{"compound": "bixbyite In2O3", "system": "Zn substituting for In, +1 charge state, total spin 1, In site with 6 bonds to O averaging 2.19 Å, approximate point group C2", "method": "HSE06", "remark": "a lower, rearranged state exists", "total indium spin population [electrons]": -0.05, "total oxygen spin population [electrons]": 2.05, "total zinc spin population [electrons]": 0.01}
{"compound": "cubic InP", "space_group": "#216", "system": "phosphorus–indium divacancy, Q = +1, S = 1/2, point group ~Cs", "method": "PBEsol on HSE06 geometries", "total indium spin population [electrons]": 0.07, "total phosphorus spin population [electrons]": 0.93}
{"compound": "diamond cubic Si", "space_group": "#227", "system": "In-vacancy complex, spin-1/2 defect with charge -2, near-C_2h configuration", "method": "HSE06", "total indium spin population [electrons]": -0.01, "total silicon spin population [electrons]": 1.01}